Computed values

Q: What does r2SCAN+rVV10 shifted to the HSE06 gap give for FrCu$_2$Cl$_3$ in Cmcm?
A: The direct absorption edge (α = 1 μm⁻¹) is 3.74 eV, the theoretical absorption onset relative to the band gap is 0.46 eV, the direct absorption edge (α = 10 μm⁻¹) is 5.86 eV, the direct optical absorption coefficient α at λ = 589 nm is 0.00 per μm and the photovoltaic efficiency limit of a 0.5 μm film from direct optical transitions is 1.0 %.

Task: estimate the r2SCAN result for Ca$_2$Ni$_4$GaSn$_3$ in P-4m2.
Answer: volume-normalized absorption cross section of a small nanosphere in water (400–700 nm) 28 μm²/μm³ and volume-normalized absorption cross section of a small nanosphere in water (700–1350 nm) 6.1 μm²/μm³

Task: estimate the r2SCAN result for La$_6$Ru$_2$In in C2/m.
Answer: Im ε$_{inter}$ at ħω = 3 eV 14 and Im ε$_{inter}$ at ħω = 5 eV 6.6

Task: estimate the HSE06 result for C$_9$H$_{12}$Br$_2$CuN$_4$O$_3$ in P-1.
Answer: theoretical E$_g$^dir 2.68 eV

Task: estimate the r2SCAN shifted to the HSE06 gap + spin-orbit coupling result for Tl2Pb2USe6 in C2/m.
Answer: long-wavelength refractive index 3.02, ε$_{inf}$ 9.09, refractive index n (λ = 589 nm) 3.58, Δn (long-wavelength limit) 0.276, birefringence (λ = 589 nm) 0.505 and direct absorption edge (α = 1 μm⁻¹) 1.75 eV

Task: estimate the r2SCAN result for CaNi$_4$Cu in P-6m2.
Answer: magnetic moment 0.30 μB per atom

Task: estimate the r2SCAN+rVV10 shifted to the HSE06 gap result for Rb$_2$NbPdS$_4$ in Fddd.
Answer: refractive index n$_a$ at 589 nm 2.15, RI at 589 nm (along b) 1.73 and refractive index n$_c$ at 589 nm 1.22

Q: What does r2SCAN give for Zr$_2$AgAu$_2$ in P4/mbm?
A: The stiffness coefficient c$_{11}$ is 188 GPa, the stiffness coefficient c$_{12}$ is 112 GPa, the stiffness coefficient c$_{13}$ is 112 GPa, the stiffness coefficient c$_{33}$ is 183 GPa, the stiffness coefficient c$_{44}$ is 57.6 GPa and the stiffness coefficient c$_{66}$ is 67.3 GPa.

Q: What does r2SCAN give for Li$_2$RhSi$_2$ in R-3m?
A: The free-carrier plasma frequency is 6.16 eV, the √⟨v_F²⟩ is 8.93 ×10⁵ m/s, the figure of merit ρ$_{0λ}$ is 12.2 ×10⁻¹⁶ Ω m², the ω$_p$,min is 5.55 eV, the ω$_p$,max is 6.44 eV and the resistivity scaling figure of merit ρλ for the best axis is 11.2 ×10⁻¹⁶ Ω m².

Q: What does r2SCAN give for Pd$_4$Pt$_3$Cu$_2$ in C2/m?
A: The free-carrier plasma frequency is 4.71 eV, the √⟨v_F²⟩ is 3.04 ×10⁵ m/s, the figure of merit ρ$_{0λ}$ is 7.95 ×10⁻¹⁶ Ω m², the ω$_p$,min is 3.46 eV, the ω$_p$,max is 5.85 eV and the resistivity scaling figure of merit ρλ for the best axis is 5.66 ×10⁻¹⁶ Ω m².

Task: estimate the r2SCAN result for Pt$_4$AlSi$_3$ in Pm.
Answer: free-carrier plasma frequency 4.27 eV, √⟨v_F²⟩ 7.36 ×10⁵ m/s, figure of merit ρ$_{0λ}$ 20.7 ×10⁻¹⁶ Ω m², ω$_p$,min 3.73 eV, ω$_p$,max 4.81 eV and resistivity scaling figure of merit ρλ for the best axis 17.1 ×10⁻¹⁶ Ω m²

Task: estimate the r2SCAN result for tetragonal Bi1 F8 Na1 Pd2 in No. 97.
Answer: Bi NQCC (absolute value) 74.3 MHz, highest NQR transition frequency for Bi 12.4 MHz, principal component of the electric field gradient at the fluorine site 12.7 ×10²¹ V/m² and EFG asymmetry parameter η at the F site 0.46